When a Zn atom (bonded to 5 O; 3.62 Å from the defect) at interstitial H (charge +1; as a hydroxyl; nearest metals Ga at 2.5 Å, Zn at 2.6 Å, In at 2.8 Å, In at 2.8 Å and In at 3.0 Å) in a-InGaZnO (In:Ga:Zn = 2:2:1) is calculated with HSE06 on r2SCAN geometries (remark: such values missed their lab check; a learned potential made the glass), the ⁶⁷Zn quadrupole coupling constant (C_Q) is 18.1 MHz.
When a Zn atom (bonded to 4 O; 3.91 Å from the defect) at an O vacancy holding one H (charge -1; as H on metal; the missing O was bonded to 1 In, 1 Ga and 2 Zn; nearest metals Zn at 1.8 Å, In at 2.0 Å, Ga at 2.2 Å, Zn at 2.3 Å and In at 3.4 Å) in InGaZnO4 (amorphous, quench rate = 270 K/ps) is calculated with r2SCAN (remark: such values missed their lab check; a learned potential made the glass; it may ionize in a larger cell; metals trap two of the electrons, and in HSE06 such forms are almost never as stable as charge +1; includes a lasting rearrangement of the glass), the ⁶⁷Zn quadrupole coupling constant (C_Q) is 14.8 MHz and the quadrupolar asymmetry is 0.59.
We ran r2SCAN on a Zn atom (bonded to 5 O; to 4 O without the defect; 3.86 Å from the defect) at an O vacancy holding two H (charge +2; as one H on metal and a hydroxyl; the missing O was bonded to 1 In, 2 Ga and 1 Zn; nearest metals Ga at 1.7 Å, Ga at 2.2 Å, In at 2.4 Å, Zn at 2.5 Å and Zn at 3.6 Å) in a-InGaZnO (In:Ga:Zn = 1:2:1) (remark: such values missed their lab check; a learned potential made the glass) and found that its ⁶⁷Zn quadrupole coupling constant (C_Q) is -25.0 MHz and its quadrupolar asymmetry is 0.41.
We ran r2SCAN on a Zn atom (bonded to 4 O; 3.02 Å from the defect) at an O vacancy holding two H (charge 0; as two H on metals; the missing O was bonded to 1 Ga and 3 Zn; nearest metals Zn at 1.6 Å, Ga at 1.9 Å, Zn at 1.9 Å, Zn at 3.0 Å and Zn at 3.2 Å) in amorphous gallium-zinc oxide (1:2 Ga:Zn) (remark: such values missed their lab check; a learned potential made the glass) and found that its ⁶⁷Zn quadrupole coupling constant (C_Q) is -26.6 MHz and its quadrupolar asymmetry is 0.57.
When a Zn atom (bonded to 3 O; to 4 O without the defect; 1.73 Å from the defect) at an O vacancy (charge 0; the missing O was bonded to 4 Zn; nearest metals Zn at 1.6 Å, Zn at 1.7 Å, Zn at 1.7 Å, Zn at 1.9 Å and Zn at 3.7 Å) in amorphous gallium-zinc oxide (1:5 Ga:Zn) is calculated with LAK on r2SCAN geometries (remark: such values missed their lab check; a learned potential made the glass), the ⁶⁷Zn quadrupole coupling constant (C_Q) is 18.5 MHz.
We ran HSE06 on r2SCAN geometries on a Zn atom (bonded to 4 O; 3.75 Å from the defect) at interstitial H (charge -1; as a hydroxyl; nearest metals Zn at 2.4 Å, Zn at 2.7 Å, In at 2.7 Å, In at 2.7 Å and In at 2.8 Å) in a-InGaZnO (In:Ga:Zn = 1:3:6) (remark: such values missed their lab check; a learned potential made the glass; metals trap two of the electrons, and in HSE06 such forms are almost never as stable as charge +1; includes a lasting rearrangement of the glass) and found that its ⁶⁷Zn quadrupole coupling constant (C_Q) is -25.7 MHz.
When a Zn atom (bonded to 4 O; 3.43 Å from the defect) at an O vacancy (charge 0; the missing O was bonded to 1 In, 1 Ga and 1 Zn; nearest metals In at 1.1 Å, Zn at 1.8 Å, Ga at 2.9 Å, Zn at 3.1 Å and Zn at 3.3 Å) in amorphous In-Ga-Zn oxide (In:Ga:Zn = 1:1:4) is calculated with LAK on r2SCAN geometries (remark: such values missed their lab check; a learned potential made the glass), the ⁶⁷Zn quadrupole coupling constant (C_Q) is -13.0 MHz.
When a Zn atom (bonded to 4 O; 3.08 Å from the defect) at an O vacancy holding one H (charge +1; as H on metal; the missing O was bonded to 3 In and 1 Zn; nearest metals Zn at 2.0 Å, In at 2.1 Å, In at 2.2 Å, In at 2.7 Å and Zn at 2.8 Å) in amorphous indium-zinc oxide (1:3 In:Zn) is calculated with HSE06 on r2SCAN geometries (remark: such values missed their lab check; a learned potential made the glass; the sign means little, as η is near 1), the ⁶⁷Zn quadrupole coupling constant (C_Q) is -14.7 MHz.
When a Zn atom (bonded to 4 O; 3.62 Å from the defect) at an O vacancy holding one H (charge +1; as H on metal; the missing O was bonded to 2 In and 2 Zn; nearest metals Zn at 1.8 Å, In at 2.1 Å, In at 2.3 Å, Zn at 2.5 Å and In at 3.1 Å) in a-InGaZnO (In:Ga:Zn = 1:1:2) is calculated with r2SCAN (remark: such values missed their lab check; a learned potential made the glass), the ⁶⁷Zn quadrupole coupling constant (C_Q) is 24.9 MHz and the quadrupolar asymmetry is 0.50.
We ran HSE06 on r2SCAN geometries on a Zn atom (bonded to 5 O; 3.00 Å from the defect) at interstitial H (charge -1; as H on metal; nearest metals Zn at 1.6 Å, In at 2.0 Å, Zn at 3.0 Å, Ga at 3.1 Å and Zn at 3.2 Å) in a-InGaZnO (In:Ga:Zn = 5:1:6) (remark: such values missed their lab check; a learned potential made the glass; usually not the lowest form at this charge) and found that its ⁶⁷Zn quadrupole coupling constant (C_Q) is -12.8 MHz.
When a Zn atom (bonded to 4 O at 1.91 to 2.09 Å) in amorphous indium-zinc oxide (2:1 In:Zn) (melt-quench model no. 2, without defects) is calculated with HSE06 on r2SCAN geometries (remark: such values missed their lab check; a learned potential made the glass), the ⁶⁷Zn quadrupole coupling constant (C_Q) is 24.5 MHz.
We ran HSE06 on r2SCAN geometries on a Zn atom (bonded to 4 O; to 3 O without the defect; 3.20 Å from the defect) at an O vacancy (charge +2; the missing O was bonded to 3 Ga; nearest metals Ga at 2.3 Å, Ga at 2.6 Å, Ga at 2.8 Å, Ga at 2.8 Å and Zn at 2.9 Å) in a-InGaZnO (In:Ga:Zn = 1:3:2) (remark: such values missed their lab check; a learned potential made the glass) and found that its ⁶⁷Zn quadrupole coupling constant (C_Q) is 38.2 MHz.